Ag3NbSe4 [P-43m]
functional: PBEsol
electron effective mass m*: 1.17 m_e